crystal  space group  system  theory  remark  result  experiment
MnSe  #166  +2% equibiaxial strain in (0001), other strain components zero  WC  -  calculated Eg 0.72 eV  unstrained MnSe (NaCl type, Fm-3m): band gap = 2.5 eV
Mo₃WSSe₇  #156  -  GFN1-xTB (tight binding)  doubtful: it relaxed to a cell whose proportions differ from the given one's by over 8%  calculated smallest valence-to-conduction band gap at the same k-point 0.790 eV  -
Mo₂Se₃Te  #156  (0001) plane strained biaxially by -0.5%  PBE+D3(BJ)  -  harmonic mean of the directional hole effective masses 1.252 m_0; E_strain 0.723 meV per atom; ⟨σ∥⟩ (tension positive) -1.028 GPa  -
Al₄CdZnO₈  #216  -  GGA-PBEsol  -  formation energy -2.62 eV atom⁻¹  -